Calculations on a Zn atom (bonded to 4 O; 2.89 Å from the defect) at interstitial H (charge -1; as a hydroxyl; nearest metals Zn at 2.4 Å, Zn at 2.7 Å, In at 2.7 Å, In at 2.7 Å and In at 2.8 Å) in amorphous In-Ga-Zn-O (In:Ga:Zn = 1:3:6) with LAK on r2SCAN geometries (remark: such values missed their lab check; a learned potential made the glass; metals trap two of the electrons, and in HSE06 such forms are almost never as stable as charge +1; includes a lasting rearrangement of the glass) yield a ⁶⁷Zn quadrupolar coupling constant C_Q of 34.1 MHz.
Calculations on a Zn atom (bonded to 4 O; 2.36 Å from the defect) at an O vacancy holding two H (charge +2; as one H on metal and a hydroxyl; the missing O was bonded to 1 Ga and 2 Zn; nearest metals Ga at 2.1 Å, Zn at 2.2 Å, Zn at 2.5 Å, Zn at 3.3 Å and Ga at 3.9 Å) in low-density a-InGaZnO₄ model with ρ = 5.53 g·cm⁻³ with HSE06 on r2SCAN geometries (remark: such values missed their lab check; a learned potential made the glass) yield a ⁶⁷Zn quadrupolar coupling constant C_Q of 10.9 MHz.
With HSE06 on r2SCAN geometries, we obtain for a Zn atom (bonded to 4 O; to 5 O without the defect; 2.04 Å from the defect) at an O vacancy holding one H (charge -1; as H on metal; the missing O was bonded to 1 Ga and 3 Zn; nearest metals Zn at 1.5 Å, Zn at 1.6 Å, Zn at 1.8 Å, Zn at 2.0 Å and Zn at 3.3 Å) in Ga-Zn-O in the amorphous phase (Ga:Zn at. ratio 1:2) (remark: such values missed their lab check; a learned potential made the glass; metals trap two of the electrons, and in HSE06 such forms are almost never as stable as charge +1) a ⁶⁷Zn quadrupolar coupling constant C_Q of 16.5 MHz.
With r2SCAN, we obtain for a Zn atom (neighbours O at 1.91, 1.94, 1.96 and 1.98 Å; nearest metal Zn at 2.91 Å; 2.41 Å from the defect) at interstitial H (charge +1; as a hydroxyl; nearest metals Zn at 2.4 Å, Zn at 2.4 Å, Zn at 2.5 Å, Zn at 2.9 Å and Zn at 2.9 Å) in In-Zn-O in the amorphous phase (In:Zn at. ratio 1:3) (remark: such values missed their lab check; a learned potential made the glass) a ⁶⁷Zn quadrupolar coupling constant C_Q of 7.5 MHz and an EFG asymmetry parameter η of 0.38.